{"formula": "InGaZnO₄ in a low-density amorphous state at 5.53 g/cm³", "case": "24 Ga atoms, undefected host, quenched structure no. 3", "xc": "DFT (r2SCAN)", "remark": "not checked against measurements; a learned potential made the glass", "width (standard deviation) of the distribution of initial-state 1s shifts over gallium atoms [eV]": 0.26, "lowest Ga 1s core-electron binding energy (CEBE) shift from the site average in the initial-state picture [eV]": -0.68, "initial-state E_B,max − ⟨E_B⟩ for the Ga 1s level of these atoms [eV]": 0.46}
{"formula": "amorphous-phase Ga₂O₃", "case": "72 Ga atoms, undefected host, quenched structure no. 2", "xc": "DFT (r2SCAN)", "remark": "not checked against measurements; a learned potential made the glass", "width (standard deviation) of the distribution of initial-state 1s shifts over gallium atoms [eV]": 0.26, "lowest Ga 1s core-electron binding energy (CEBE) shift from the site average in the initial-state picture [eV]": -0.67, "initial-state E_B,max − ⟨E_B⟩ for the Ga 1s level of these atoms [eV]": 0.92}
{"formula": "a-InGaZnO (In:Ga:Zn = 3:1:1)", "case": "14 Ga atoms, undefected host, quenched structure no. 1", "xc": "DFT (r2SCAN)", "remark": "not checked against measurements; a learned potential made the glass", "width (standard deviation) of the distribution of initial-state 1s shifts over gallium atoms [eV]": 0.23, "lowest Ga 1s core-electron binding energy (CEBE) shift from the site average in the initial-state picture [eV]": -0.37, "initial-state E_B,max − ⟨E_B⟩ for the Ga 1s level of these atoms [eV]": 0.47}